First-principles data

substitutional Zn on one Al site 2.9 Å below the Al-terminated NiAl(100) surface
functional: rev-vdW-DF2
Δz of Zn from the topmost clean-surface atoms (positive outward): -2.85 angstrom
distance of Zn from the ideal lattice position: 0.01 angstrom
d_min(Zn–Ni): 2.53 angstrom
d_min(Zn–Al): 2.79 angstrom
partial charge on Zn from Bader analysis: 0.11 e
maximum host-atom displacement: 0.06 angstrom